DFT results

| Compound | Space group | Case | Theory | Remark | Result |
|---|---|---|---|---|---|
| monoclinic HfO2 | P21/c, monoclinic | In_{Hf}-Nb_{Hf}, net spin moment: 1 μB for charge -1, 2 μB for charge -2, metastable defect configuration for charge -1 | DD-r²SCAN | the pair isn't bound at some charges; such values missed their lab check | vertical emission energy if radiative (electron capture at charge -1) 0.53 eV; vertical photoionization energy (electron release from charge -2) 2.42 eV |
| wurtzite AlN | P63mc, hexagonal | Ti_{Al}-H_{i}, net spin moment: 1 μB for charge +1, 0 μB for charge 0, metastable defect configuration for charge 0 | HISS | one charge is never the lowest (negative U); a lower electronic state was found; such values missed their lab check | vertical emission energy if radiative (electron capture at charge +1) 0.49 eV; vertical photoionization energy (electron release from charge 0) 2.12 eV; vertical emission energy if radiative (hole capture at charge 0) 4.50 eV; vertical photoionization energy (hole release from charge +1) 6.12 eV |
| monoclinic ZrO2 | - | C_{O}, O site in a shell of 4 Zr, mean radius 2.21 Å, charge states 0 and -1 with net moments of 0 μB and 1 μB respectively, the 0 state being metastable | HSE06 | one charge is never the lowest (negative U); a lower electronic state was found; the host also self-traps holes; such energies were too low in their lab check | vertical emission energy if radiative (hole capture at charge -1) 0.86 eV |
| zinc-blende GaAs | F-43m, cubic | B_{Ga}-v_{As}, net spin moment: 0 μB for charge +1, 1 μB for charge 0, metastable defect configuration for charge 0 | r²SCAN | such energies were too low in their lab check | vertical emission energy if radiative (electron capture at charge +1) 0.07 eV; vertical photoionization energy (electron release from charge 0) 0.36 eV; vertical emission energy if radiative (hole capture at charge 0) 0.60 eV; vertical photoionization energy (hole release from charge +1) 0.89 eV |